Calculations on the coincidence interface of Al3Sc(111) with Ti-terminated TiN(111) (1:4 surface unit cells, twist angle 0°, in-plane strain in TiN of -3.4% and -3.4%) with r2SCAN+rVV10 (remark: not checked against measurements; an idealized interface; the partner is strained, as a thick film wouldn't be) yield a work of separation for cleavage within the Al3Sc, with its interfacial layer left attached of 3.06 J m-2.
With r2SCAN+rVV10, we obtain for the coincidence interface of Al3Sc(111) with Si-terminated 3C-SiC(111) (4:13 surface unit cells, twist angle 13.9°, in-plane strain in SiC of 4.1% and 4.1%) (remark: not checked against measurements; an idealized interface; the partner is strained, as a thick film wouldn't be) a work of separation for cleavage within the Al3Sc, with its interfacial layer left attached of 2.60 J m-2.